First-principles data

Within DFT-r2SCAN, substitutional sodium on the strontium site (NaSr) in SrPdAu<sub>4</sub> (space group P-6m2) (1 out of 6) is found to have a lattice parameter along the a axis of 5.606 Å, a c lattice constant of 4.535 Å, an average nearest-neighbor distance at the 18-coordinate dopant site of 3.466 Å and a per-atom volume change ΔV/V<sub>0</sub> of -0.644 %.
Substitutional calcium on the bismuth site (Ca<sub>Bi</sub>) in tetragonal zircon BiVO<sub>4</sub> (1 out of 6) was studied in DFT-r2SCAN, where its lattice parameter along the a axis equals 7.257 Å, its c lattice constant equals 6.411 Å, its average nearest-neighbor distance at the 8-coordinate dopant site equals 2.444 Å and its per-atom volume change ΔV/V<sub>0</sub> equals -1.732 %.
Within DFT-r2SCAN, substitutional indium on the boron site (InB) in CdB<sub>2</sub>GeO<sub>6</sub> (space group R-3) (1 out of 8) is found to have a lattice parameter along the a axis of 4.789 Å, a c lattice constant of 15.29 Å, an average nearest-neighbor distance at the 3-coordinate dopant site of 1.999 Å and a per-atom volume change ΔV/V<sub>0</sub> of 4.440 %.
Within DFT-r2SCAN, In<sub>5</sub>GaAs<sub>2</sub>Sb<sub>4</sub> (space group Pm) is found to have a lattice parameter along the a axis of 7.125 Å, a b-axis lattice constant of 4.089 Å and a c lattice constant of 10.59 Å.
Within DFT-r2SCAN, Ga substituting for Al in Cs2AlF5 (space group P4/mmm) (1 in 4) is found to have a lattice parameter along the a axis of 6.586 Å, a c lattice constant of 3.877 Å, an average nearest-neighbor distance at the 6-coordinate dopant site of 1.914 Å and a per-atom volume change ΔV/V<sub>0</sub> of 0.875 %.
Within DFT-PBEsol, chalcopyrite ZnSnAs2 (space group I-42d) is found to have a lattice parameter along the a axis of 5.846 Å, a c lattice constant of 11.75 Å, a crystallographic density D<sub>x</sub> of 5.525 g/cc, an average nearest-neighbor distance of 2.495 Å and an average distance d<sub>avg</sub> from Sn to the 4 nearest atoms of 2.625 Å. Experiment gives it a = 5.851, c = 11.704 Å (chalcopyrite, 298 K) and a density of 5.53 g/cm³ (298 K, pycnometry).
Within r2SCAN+D3(BJ), substitutional cobalt on the gold site (CoAu) (6-fold site) in ordered AuBr<sub>0.5</sub>I<sub>0.5</sub> (space group Cmme) (1 out of 16) is found to have a lattice parameter along the a axis of 5.931 Å, a b-axis lattice constant of 6.013 Å, a c lattice constant of 13.34 Å, an average nearest-neighbor distance at the 6-coordinate dopant site of 2.734 Å and a per-atom volume change ΔV/V<sub>0</sub> of -0.770 %.
Within DFT-r2SCAN, Ta substituting for Hf in Hf2Si (space group I4/mcm) (1 in 16) is found to have a lattice parameter along the a axis of 6.526 Å, a c lattice constant of 5.163 Å, an average nearest-neighbor distance at the 15-coordinate dopant site of 3.138 Å and a per-atom volume change ΔV/V<sub>0</sub> of -1.096 %.
Within DFT-r2SCAN, substitutional magnesium on the lithium site (MgLi) in LiBeSb (space group Cmc2<sub>1</sub>) (1 out of 8) is found to have a lattice parameter along the a axis of 4.190 Å, a b-axis lattice constant of 7.325 Å, a c lattice constant of 6.754 Å, an average nearest-neighbor distance at the 14-coordinate dopant site of 3.051 Å and a per-atom volume change ΔV/V<sub>0</sub> of 2.060 %.
Within DFT-r2SCAN, substitutional silicon on the gallium site (SiGa) in Ca<sub>2</sub>IrGaO<sub>6</sub> (space group C2/m) (1 out of 4) is found to have a lattice parameter along the a axis of 9.315 Å, a b-axis lattice constant of 5.362 Å, a c lattice constant of 5.431 Å, an average nearest-neighbor distance at the 6-coordinate dopant site of 1.820 Å and a per-atom volume change ΔV/V<sub>0</sub> of -1.962 %.
Substitutional arsenic on the sulfur site (AsS) in Rb<sub>2</sub>TaSCl<sub>5</sub> (space group I4mm) (1 out of 4) was studied in DFT-r2SCAN, where its lattice parameter along the a axis equals 7.078 Å, its c lattice constant equals 10.42 Å, its mean distance between the dopant and the closest atom equals 2.416 Å and its per-atom volume change ΔV/V<sub>0</sub> equals 0.992 %.
V substituting for Hf in Hf2ZrTiSe8 (space group P2/m) (1 in 6) was studied in r2SCAN+D3(BJ), where its lattice parameter along the a axis equals 8.828 Å, its b-axis lattice constant equals 3.689 Å, its c lattice constant equals 8.860 Å, its average nearest-neighbor distance at the 6-coordinate dopant site equals 2.569 Å and its per-atom volume change ΔV/V<sub>0</sub> equals -1.982 %.